At the ωB97M-V//ωB97X-D3(BJ) level, the gas-phase dissociative ionization e⁻ + CH2FCH=CH2 → C2H3 + CH2F⁺ + 2 e⁻ (parent molecule: 3-fluoropropene) shows a thermochemical threshold energy at 0 K of 13.29 eV.
According to ωB97M-V//PBE0-D3(BJ), the gas-phase reaction SiCl3N(C(CH3)(NCH(CH3)2))(CH(CH3)2) → CH3CH(CH3)NC(CH3)NC(CH3)CH3 + SiHCl3 (remark: this method missed its lab check on main-group barriers) has an activation enthalpy at 298 K (one step) of 224.3 kJ/mol.
At the binary-encounter-Bethe (BEB) theory on Hartree-Fock orbitals with an ωB97M-V threshold level, gaseous Pt(CO)3(NH3) (name: amminetricarbonylplatinum) (remark: not checked against measurements; Hartree-Fock's electronic state may differ from DFT's) shows a peak total electron-impact ionization cross section of 17.1 Å² and an electron energy at the peak of the ionization cross section of 86 eV.
At the PBEsol ΔSCF on r2SCAN+rVV10 geometries level, an F atom (bonded to C; F-C 1.35 Å; one of 2 alike) of intact adsorbed hexafluorobutadiene on bare Cu(111) (coverage 1.14 per nm²) (remark: not checked against measurements) shows a core-level F 1s binding-energy shift (relative to F bonded to C in gaseous C4F6, 1.35 Å from its heavy neighbour, after adding the adsorbate-free surface's work function) of -2.17 eV.
According to r²SCAN, H in an interstitial position in zinc-blende Si₀.₅Ge₀.₅ (chemically ordered alloy, defect charge -1) (remark: such values missed their lab check; one k-point can split like atoms by about 0.3 eV; the frozen core may make Si's shifts 10 to 20% too large) has an initial-state Si 2p binding-energy shift from the perfect crystal (one atom 1.6 Å from the defect's centre) of -0.54 eV, an initial-state Si 2p binding-energy shift from the perfect crystal (mean over 3 atoms 2.5 Å from the defect's centre) of -0.31 eV and an initial-state Si 2p binding-energy shift from the perfect crystal (mean over 4 atoms 4.5 Å from the defect's centre) of -0.24 eV.
According to rev-vdW-DF2, the reaction Ir(EtCp)(chd)(g) + 9/4 CH3OH(g) → Ir(s) + 13/2 C2H4(g) + 9/4 CO(g) (chd: 1,3-cyclohexadiene) (remark: this method missed its lab check, putting depositions too far uphill) has an electronic reaction energy of 4.66 eV, a reaction free energy with each gas at 1 bar (200 °C) of -0.31 eV, a reaction free energy with each gas at 1 bar (300 °C) of -1.23 eV and a reaction free energy with each gas at 1 bar (400 °C) of -2.14 eV.
According to PBEsol on HSE06 geometries, a pair made of a substitutional Fe impurity at the Ga site and a vacancy on the Ga sublattice in wurtzite GaN in P6₃mc, No. 186 (charge -3, spin 5/2, about C1 symmetry, nucleus: N with 3 Ga at 1.91 to 1.94 Å and 1 Fe at 2.03 Å, 2.03 Å from the atom with the most spin) has an isotropic ¹⁴N hyperfine coupling a of 6.31 MHz, an axial ¹⁴N hyperfine coupling b (A∥ = a + 2b) of 1.02 MHz, a quadrupole coupling eQVzz/h of ¹⁴N of -0.88 MHz and a net spin on the atom (in its Voronoi cell) of 0.154 electrons.
According to LDA on r2SCAN+rVV10 geometries, an unsupported 6-cation-layer Hf₀.₅Zr₀.₅O₂ (010) slab cleaved from the centrosymmetric orthorhombic Pbcn phase (hkl relative to a 4.9 Å × 5.7 Å × 5.2 Å cell, alternating Hf and Zr cation planes, each surface covered with 2 H₂O per 26 Å² cell) (remark: the same calculation in r2SCAN+rVV10 missed its lab check; it may have no barrier to the lower form; only metastable) has a surface energy (mean of both faces, relative to the crystal and free H2O at 0 K) of -0.5 J/m² and an energy change from the bare film (per H2O taken up, negative if favorable) of -1.596 eV.
According to HSE06 ΔSCF on r2SCAN geometries, an O atom (neighbours Zn at 1.90 Å (which has 4 O), In at 2.05 Å (5 O), In at 2.08 Å (6 O)) in amorphous mixed oxide of indium, gallium and zinc in the atomic proportions 3:1:2 (quenched, defect-free, sample ID 7) (remark: not checked against measurements; a learned potential made the glass) has a core-level O 1s binding-energy shift (relative to its element's mean in the defect-free film) of -0.23 eV.
According to ωB97X-D3(BJ), gaseous W(iPr)Cl5⁺ (doublet, rearranged, cation of: pentachloro(isopropyl)tungsten) has a shortest W-C distance of 3.810 Å and a shortest W-Cl distance of 2.198 Å.
At the HSE06 level, a substitutional Cl impurity at the Se site in 2H-WSe₂ (Δμ_i = 0 for all elements, relative to the elemental phases) (remark: not checked against measurements) shows a formation energy with Fermi level in mid gap of 1.08 eV, a most stable charge with Fermi level in mid gap of 1 e and a formation energy with Fermi level at valence band top (charge +1) of 0.33 eV.
At the rev-vdW-DF2//r2SCAN+rVV10 level, the reaction Ru(CO)2* + CO(g) → Ru(CO)3* at the added Ru atom (originally bonded to 3 Ru) on Ru(0001) with an adatom (1.57 nm² surface cell) (remark: not checked against measurements; a state may be metastable; its electronic state is in doubt) shows a reaction energy of the ligand's uptake of -1.96 eV.
According to transition-state theory on optB88-vdW//r2SCAN+rVV10, the reaction [C2H3O2]* + Ru(acac)3 → acac* + [C2H3O2]Ru(acac)2 (Ru(acac)3 = tris(acetylacetonato)ruthenium) at a full inhibitor layer of acetic acid (bound by AcOH + OH* → C2H3O2* + H2O; 0.7 per nm²) on SiOCH model surface of methylated a-SiO₂ (2.8 Si-CH₃/nm², 1.4 OH/nm²) (1.45 nm² slab cell, gas phase at 10 Pa) (remark: not checked against measurements; a higher saddle may lie on the way; an unconfirmed saddle; crowded by its periodic images; one patch of a glass that a learned potential made; the by-product is still bonded; the slab may have a lower form; with estimated vibrations) has a log10 of the net rate per site in s⁻¹, ignoring competing reactions (150 °C) of -19.9, a log10 of the net rate per site in s⁻¹, ignoring competing reactions (250 °C) of -16.5 and a log10 of the net rate per site in s⁻¹, ignoring competing reactions (350 °C) of -14.7.
According to CCSD(T)//ωB97X-D3(BJ), the gas-phase dissociative electron attachment e⁻ + CHF=CH → C2HF + H⁻ (parent molecule: 2-fluorovinyl radical) (remark: not checked against measurements) has a thermochemical threshold energy at 0 K of 1.31 eV.
At the r2SCAN+rVV10 level, the reaction SiH3(NiPr2) → SiH2(NiPr2)* + H* (SiH3(NiPr2) = (diisopropylamino)silane) at a full inhibitor layer of butanethiol (bound by BuSH → C4H9* + S* + ½ H2; 2.7 per nm²) on clean (110) facet of W (1.48 nm² supercell) (remark: the inhibitors move aside, over an unknown barrier) shows a reacting Si-H distance at the transition state of 2.03 Å, a reacting Si-W distance at the transition state of 3.04 Å and a reacting H-W distance at the transition state of 3.03 Å.
At the r²SCAN level, the Ti-Ti pair (Ti on Mo's site) in Mo in Im-3m (108-site supercell) shows a Ti-Ti distance (in the most stable configuration found) of 5.24 Å.